Simulation summary

Task: estimate the HSE06 result for the (11-20) face of trigonal Ga3 In1 P3 Sb1 (space group P3m1, no. 156) (4.0 Å thick film).
Answer: computed minimum direct energy gap 2.479 eV

Task: estimate the HISS result for a (100) surface slab of Ba1 Se4 Ti1 Zn1 (around 12 Å in thickness, indices relative to the ordered structure's axes, outermost Se exchanged for S).
Answer: computed minimum direct energy gap 3.357 eV